DFT results

Compound & Space group & Case & Method & Remark & Specific surface energy [J/m^2] \\
\hline
rhombohedral Mg$_2$Be$_{17}$(11-20) & R-3m, rhombohedral & - & r2SCAN+rVV10 & - & 1.86 \\
MgFe2O4 & P4122 & (110) surface & r2SCAN+U & - & 1.47 \\
orthorhombic Y$_6$GaS$_4$(130) & Cmcm, orthorhombic & - & DFT-PBEsol & - & 0.90 \\
rhombohedral NdIr$_3$(10-11) & R-3m, rhombohedral & - & DFT-r2SCAN & - & 2.00 \\
La4Sb3O4 & Amm2 & (100) surface & r2SCAN+rVV10 & perhaps lowered by a distortion & 0.92 \\
SrGaAlSe₄ (strontium gallium aluminum selenide) & P4/nbm & (310) slab & DFT-r2SCAN & - & 0.38 \\
monoclinic LaVO$_4$ (lanthanum orthovanadate) & P2$_1$/c, monoclinic & (021) surface plane & DFT-r2SCAN & - & 0.66 \\
monoclinic ordered Sb$_2$Te$_{1.5}$Se$_{1.5}$(40-1) & Cm, monoclinic & - & r2SCAN+D4 & - & 0.27 \\